DFT results

r2SCAN+rVV10 gives RhTa<sub>3</sub>S<sub>6</sub> (space group P6<sub>3</sub>22, hexagonal) a specific surface energy of the easiest face in its most favourable termination of 0.17 J/m^2 and a work function of the most stable termination of the lowest-energy surface of 5.99 eV.
QSGW with the vertex gives Ga3AlP4 (space group P-43m) a vertex-corrected QSGW band gap of 2.52 eV and a minimum direct band gap from QSGW with vertex corrections of 2.55 eV.
r²SCAN gives Ti<sub>6</sub>GaSb (space group Pm-3, cubic) a cell volume per atom of 17.0 Å^3/atom.
r2SCAN+rVV10 gives CuHg<sub>2</sub>BS<sub>4</sub> (space group I-42m, tetragonal) an elastic shear modulus of 18 GPa and a Young modulus of 50 GPa.
r²SCAN gives Cu<sub>2</sub>InBSe<sub>4</sub> (space group I-4, tetragonal) a lowest antisite pair formation energy of 0.68 eV.
r²SCAN predicts that ZrTi<sub>2</sub>N (space group Cmmm, orthorhombic) has a cell volume per atom of 15.2 Å^3/atom.
r²SCAN gives NiIr<sub>3</sub>Sb<sub>8</sub> (space group P2/m, monoclinic) a formation energy from the elements of -0.34 eV/atom.
r²SCAN gives the (103) surface of BaMnCuAs<sub>2</sub> (space group P4/nmm, tetragonal) a surface energy σ of 0.59 J/m^2.